First-principles data

[r²SCAN] Al5ZrY4 [#123]: mean atomic volume = 22.6 Å^3/atom